First-principles data

RPBE//rev-vdW-DF2 run on Ru(acac)2(CO)₂* -> Ru(CH₃C(O)CHC(CH₂)O)(acac)(CO)₂* + H* on Ru(101̄5), Al precoverage 5.9 per nm², 1.69 nm² cell, acac: acetylacetonate (remark: the clean surface was searched harder than the layer; the clean surface's value is doubtful; it binds differently on the clean surface) finished: ΔΔE_TS (covered − clean, each vs. gas phase) = -1.52 eV
r2SCAN+rVV10//rev-vdW-DF2 run on CH₃OH(a) → CH₃(a) + OH(a) on Ir(111) precovered with 2.9 × 10¹⁴ CH₂CHCH₂/cm², A = 1.03 nm² (remark: the same calculation in rev-vdW-DF2 missed its lab check on clean surfaces' barriers; the program warned about an electronic state; a lower path, on which other bonds change too, may exist; it binds differently on the clean surface) finished: ΔΔE_TS (covered − clean, each vs. gas phase) = -0.07 eV